How well do first-principles methods describe PrMn4Al8 (I4/mmm)?

Lattice constant c
- calculated, PBE: 5.067 Å
- lab: 5.143 Å (CeMn4Al8 type)

Lattice constant a
- calculated, PBE: 8.938 Å
- lab: 8.962 Å (CeMn4Al8 type)